{"compound": "Hf2TiSe6", "system": "neutral Hf-on-Ti antisite in a sheet, 36-atom cell", "method": "optB86b-vdW", "electron affinity [eV]": 5.32}
{"compound": "In4GaAl2As7", "space_group": "P1", "system": "neutral Al vacancy (site 1 of 2), 28-atom cell", "method": "PBEsol", "mean outward shift of the defect site's first shell of neighbours [Å]": -0.309, "largest shift of a host atom [Å]": 0.457}
{"compound": "BiCa2OSbSr2(100) slab", "space_group": "No. 107", "system": "11.9 Å thick film", "method": "r²SCAN+rVV10", "work function [eV]": 3.21}
{"compound": "Fe4CoPt", "space_group": "P2/m", "method": "r2SCAN", "lattice constant a [Å]": 4.084, "lattice constant b [Å]": 4.090, "lattice constant c [Å]": 4.927, "density [g/cm³]": 10.58, "mean distance to the nearest neighbour [Å]": 2.509, "mean distance from Co to its 14 nearest neighbours [Å]": 2.707}
{"compound": "Cu3NiPt2(001) slab", "space_group": "No. 141", "system": "22.0 Å thick film", "method": "PBEsol", "density of states within about 0.2 eV of the Fermi level [states/eV per atom]": 0.962}
{"compound": "BeCd2HgTe4", "space_group": "No. 121", "method": "PBEsol+D3(BJ)", "remark": "doubtful: it includes the strain energy of another functional's geometry", "energy of mixing from BeCd3Te4 and BeHg3Te4 in the I-42m structure [meV/atom]": 0.110}
{"compound": "AgPd2Zn", "space_group": "No. 225", "system": "Co_Pd, 1/16 substitution", "method": "HISS", "remark": "doubtful", "net spin moment of the cell [μB]": 2.923}
{"compound": "As2GaIn2Sb", "space_group": "No. 119", "method": "HSE06", "remark": "doubtful: it includes the strain energy of another functional's geometry", "energy of formation [eV per atom]": -0.30}
{"compound": "Mn5Nb4Ta(110) slab", "space_group": "No. 123", "system": "8.6 Å thick film", "method": "PBEsol", "density of states within about 0.2 eV of the Fermi level [states/eV per atom]": 0.901, "spin polarisation near the Fermi level [%]": -19.38, "largest spin moment on one atom [μB]": 1.411}
{"compound": "Pb3S2Se(010) slab", "space_group": "No. 11", "system": "12.0 Å thick film", "method": "r2SCAN", "surface energy [J/m²]": 0.16}
{"compound": "LaMg2Pt2", "space_group": "No. 69", "method": "r2SCAN", "lattice constant a [Å]": 5.820, "lattice constant b [Å]": 5.827, "lattice constant c [Å]": 12.46, "density [g/cm³]": 9.080, "mean distance to the nearest neighbour [Å]": 2.803, "mean distance from Mg to its 8 nearest neighbours [Å]": 2.806}
{"compound": "Ca2Cu2Ga", "space_group": "No. 15", "method": "SevenNet-0 (machine-learned potential)", "energy of formation [eV per atom]": -0.29}
{"compound": "As2In4NP", "space_group": "No. 6", "system": "Sb_P, 1/4 substitution", "method": "r2SCAN", "lattice constant a [Å]": 6.728, "lattice constant b [Å]": 4.091, "lattice constant c [Å]": 7.143, "mean distance from the doped site to its 4 nearest neighbours [Å]": 2.736, "change in volume per atom [%]": 2.105}
{"compound": "2H-MoS2", "space_group": "P63/mmc", "system": "Zn substituting for Mo, 1 in 18", "method": "vdW-DF2", "remark": "doubtful: it includes the strain energy of another functional's geometry", "substitution energy [eV]": 4.53}
{"compound": "La6NS2Se3(010) slab", "space_group": "No. 12", "system": "18.4 Å thick film", "method": "PBEsol", "work function [eV]": 2.71}
{"compound": "Br2S2Zr", "system": "isolated sheet", "method": "r²SCAN-L", "electron affinity [eV]": 4.52}